Crystal  System  Functional  Remark  log10 of the Eyring rate constant per bond (s⁻¹) at 80 °C and 1 M etchant  log10 of the Eyring rate constant per bond (s⁻¹) at 160 °C and 1 M etchant
the aqueous cleavage of the B-N bond of B(OH)2-NHBH2 (a cluster model of boron nitride) by water (helped by H3PO4)  3 further explicit waters, etchant at 1 mol/L, associative path  PBE0-D3(BJ)/SMD//B3LYP-D4  this method missed its lab check; the change with temperature is unreliable  0.7  1.1